FeO6RuSr (space group #149)
functional: DFT-HSE06
remark: doubtful
net magnetic moment: 0.0 μB/atom

Ag2GaGeTe4 (space group #82)
functional: r2SCAN+rVV10
density of states within about 0.4 eV of the Fermi level: 0.313 states/eV per atom

Ir2Ta, thin film exposing the (010) face, ≈12-Å-thick layer
functional: vdW-DF2
density of states within about 0.2 eV of the Fermi level: 0.658 states/eV per atom

MoTe4V (space group #8), nanosheet, 3L
functional: mBEEF
remark: doubtful
work function: 5.1 eV

Fe5Mn2Ni7 (space group #123)
functional: MACE-MPA-0 (machine-learned potential)
formation energy: 0.0 eV/atom

N3WY(100) surface (space group #40), 3.7 Å thin film
functional: TM
remark: doubtful: it includes the strain energy of another functional's geometry
surface energy: 1.3 J/m2

Ta7NbN8 (space group P-6m2)
functional: r2SCAN+D3(BJ)+SOC
formation energy: -1.3 eV/atom

ordered AgInSe1.25S0.75 (space group #1)
functional: DFT-PBEsol
volume: 26 Å³/atom

ordered MgSe0.8Te0.2(100) surface (space group #119), 4.3 Å thin film
functional: MS0
electron affinity: 2.8 eV

Ni3Si(100) surface (space group #139), 8.7 Å thin film
functional: DFT (LDA)
remark: doubtful: it includes the strain energy of another functional's geometry
surface energy: 2.7 J/m2

V2MoO6 (space group P42/mnm), (100) surface, 9.3 Å film
functional: DFT-PBEsol
net magnetic moment: 0.1 μB/atom

Ir2Sn2Zn (space group #164)
functional: PET-MAD-S 1.6 (machine-learned potential)
elastic constant C44: 66.49 GPa
Poisson's ratio (Hill average): 0.348
longitudinal speed of sound in a polycrystal: 4.065 km/s
transverse speed of sound in a polycrystal: 1.960 km/s
elastic Debye temperature: 250.2 K

ordered Sc3Hf0.5Zr0.5O6 (space group #6)
functional: MACE-MPA-0 (machine-learned potential)
bulk modulus: 173 GPa

BaMg2Si2(100) surface (space group #139), 13.8 Å thin film
functional: MVS
calculated band gap: 0.0 eV

Mg6RhAg (space group I4/mmm), (100) surface, 9.1 Å film
functional: DFT-HSE06
work function: 3.9 eV

AlBInP3(010) surface (space group #44), 9.2 Å thin film
functional: TASK
ionization energy: 4.8 eV

Ga2InLaPt (space group #129)
functional: PET-MAD-S 1.6 (machine-learned potential)
bulk modulus: 78 GPa

ordered In0.5Al0.5P0.25Sb0.75 (space group #115), neutral point defect V_P, 32-site supercell
functional: HLE17
calculated gap between filled and empty levels: 0.000 eV

Ag3AlZn3 (space group #176), neutral point defect Zn_Al, 28-site supercell
functional: DFT-HSE06
remark: doubtful
density of states within about 0.4 eV of the Fermi level: 0.196 states/eV per atom

Ge2SrZn2(100) surface (space group #129), 8.7 Å thin film
functional: rev-vdW-DF2
density of states within about 0.2 eV of the Fermi level: 0.323 states/eV per atom

BaCoFeP2 (space group #119), neutral point defect Fe_Co, 25-site supercell
functional: vdW-DF2
density of states within about 0.4 eV of the Fermi level: 0.611 states/eV per atom

Hg4Te7Zn3 (space group #8), neutral point defect V_Te (site 2 of 7), 42-site supercell
functional: DFT-r2SCAN
calculated gap between filled and empty levels: 0.140 eV

PtS2Se2Ti (space group #6), neutral point defect Pt_Se (next to 1 Pt and 2 Ti), 24-atom cell, chemical potentials of the pure elements
functional: PET-MAD-S 1.6 (machine-learned potential)
remark: doubtful: it includes the strain energy of another functional's geometry
formation energy: 1.6 eV

Sr6PtBi2 (space group P-62m)
functional: DFT-r2SCAN
lattice constant a: 8.889 Å
lattice constant c: 4.807 Å
density: 5.749 g/cm³
mean distance to the nearest neighbour: 3.400 Å
shortest distance between two atoms: 3.225 Å

IrKS2, thin film exposing the (11-20) face, ~11 Å thick, indexed on the ordered crystal's axes, outermost K replaced by Cs
functional: DFT (LDA)
calculated smallest direct gap: 0.374 eV

WMo3N2 (space group P-4m2), neutral Mo vacancy (site 3 of 3), 24-atom cell, from the pure elements
functional: DFT-PBEsol
formation energy: 1.3 eV

Ag3AlCa2Ga4 (space group #115)
functional: r2SCAN+rVV10
density of states within about 0.4 eV of the Fermi level: 0.394 states/eV per atom

Cd4S3Se (space group Pmmm)
functional: MACE-MPA-0 (machine-learned potential)
formation energy: -0.5 eV/atom

Cl6Cs2LiRh (space group #164)
functional: DD-r2SCANH+SOC
calculated widest gap near the Fermi level: 5.473 eV
calculated gap between filled and empty levels: 5.473 eV

HfGe2SiO8 (space group Pm), neutral Si vacancy, 48-atom cell, from the pure elements
functional: DFT-r2SCAN
formation energy: 13.7 eV

SrNi2Sb2 (space group P4/nmm), (100) surface, 4.5 Å film
functional: DFT-HSE06
density of states within about 0.2 eV of the Fermi level: 0.572 states/eV per atom

Cd6MgSe6Te (space group #160), neutral point defect V_Cd (site 6 of 6), 42-site supercell
functional: TM
calculated widest gap near the Fermi level: 0.703 eV
calculated gap between filled and empty levels: 0.000 eV